Computed values

An O atom (bonded to 2 In and 1 Ga; 3.12 Å from the defect) at interstitial H (charge -1; as a hydroxyl; nearest metals Ga at 2.6 Å, Ga at 2.7 Å, Zn at 2.8 Å, In at 2.9 Å and In at 3.0 Å) in reduced-density amorphous InGaZnO4 (ρ = 5.53 g cm⁻³) was studied in LAK on r²SCAN geometries (remark: such values missed their lab check; a learned potential made the glass; metals trap two of the electrons, and in HSE06 such forms are almost never as stable as charge +1; includes a lasting rearrangement of the glass), where its ¹⁷O QCC (C_Q) equals 3.36 MHz.